Computed values

With PBEsol, we obtain for a neutral Rh monovacancy in RhCuAl2 (Fm-3m) (supercell of 32 atoms) a N(E) within ~0.4 eV of E_F of 0.378 states/eV per atom.